Computed values

At the PW91 level, rhombohedral Al2PAs(11-20) surface [R3m, rhombohedral] (13.8 Å film) shows an E_vac − E_VBM of 5.5 eV.
According to RPBE, an isolated sheet of V2TiHfO8 (remark: doubtful: the cell and its end members may not have kept one structure) has a mixing energy relative to isostructural TiVO4 and HfVO4 sheets of 10.81 meV per atom.
According to AM05, Ru has a density of electronic states g(E) within roughly 0.2 eV on either side of the Fermi level of 0.772 states/eV per atom.
At the PBEsol level, a neutral H interstitial in Ga3V3N8 [Pm] (28-atom cell, from the pure elements) shows an energy of formation of -0.6 eV.
At the mBJ level, trigonal Ga2BAl3As6 [P31m, trigonal] shows an orientationally averaged effective hole mass (harmonic average) of 0.281 mₑ.
At the r2SCAN+rVV10 level, calcium at the barium position (Ca(Ba)) in tetragonal Ir2BaP2 [I4/mmm, tetragonal] (1 in 5) shows a density of electronic states g(E) within roughly 0.4 eV on either side of the Fermi level of 0.408 states/eV per atom.
At the MACE-MPA-0 (machine-learned potential) level, orthorhombic In5P4As [Imm2, orthorhombic] shows a heat of formation of -0.2 eV atom⁻¹.
At the PBE level, orthorhombic Zr3C2N [Immm, orthorhombic] shows a density of electronic states g(E) within roughly 0.4 eV on either side of the Fermi level of 0.212 states/eV per atom, a direction-averaged Drude plasma frequency of 5.274 eV, a direction-averaged ρλ of 14.18 10⁻¹⁶ Ω m² and a mixing energy relative to ZrN and ZrC in the Fm-3m structure of -48.37 meV per atom.
According to PET-OMat-S (machine-learned potential), rhombohedral Ti5C2N3 [R-3m, rhombohedral] has a K0 of 251 GPa.
In experiments on bulk SnSe2 (CdI2 type, P-3m1), the smallest direct gap is 1.62 eV (single crystal, 300 K, forbidden direct transitions, optical absorption edge). At the LDA level, an isolated sheet of 1T-SnSe2 (2 layers) shows a calculated lowest direct bandgap of 0.796 eV.
According to PBEsol, tellurium at the phosphorus position (Te(P)) (site 1 of 3) in tetragonal Cu6Ca2P5 [I4/mmm, tetragonal] (20% Te) has a density of electronic states g(E) within roughly 0.4 eV on either side of the Fermi level of 0.292 states/eV per atom.
According to HSEsol, orthorhombic GaIn2Sb2As [Imm2, orthorhombic] (remark: doubtful: the step to a band edge, which was taken from another method's bands, may not hold here) has a calculated energy gap of 0.0 eV.